Calculated properties

Q: What does DFT-PBE give for Sc2InGaO6 (R3) (-0.75% biaxial strain in the (10-10) plane)?
A: The mean atomic volume is 12 Å³ per atom.

Task: estimate the DFT-PBEsol result for Ca2BiNbO6 (Amm2).
Answer: mean atomic volume 21 Å³ per atom

Q: What does PET-OMAD-S (machine-learned potential) give for BiScS3 (bismuth scandium sulfide) (R3c) (pressure: 0.5 GPa)?
A: The mean atomic volume is 23 Å³ per atom.

Q: What does MACE-MPA-0 (machine-learned potential) give for Zr3Sn3N8 (zirconium tin nitride) (R3)?
A: The mean atomic volume is 16 Å³ per atom.